Simulation summary

Crystal & Method & Remark & Result \\
\hline
R-3m NaErS2(10-14) on F-43m SiGe(110) & r2SCAN+rVV10 & - & work of separation 0.706 J/m²; shortest distance across 2.32 Å; interface dipole -1.83 eV \\
fcc Cu(110)/triclinic In$_4$Sn$_3$O$_{12}$(001) interface & r2SCAN+rVV10 & this method failed a lab check: work of separation & work of separation 1.74 J/m² \\
face-centered cubic Ag(111)/cubic ZnSe(111)A interface, fit 3 & r2SCAN+rVV10 & - & shortest distance across 2.68 Å; interface dipole 0.165 eV \\
P6/mmm TiB2(0001) on P63mc GaN(10-10) & r2SCAN+rVV10 with HSE06 band edges & this method failed a lab check: a barrier's change between two metals on one substrate & electron barrier 0.769 eV; hole barrier 2.43 eV \\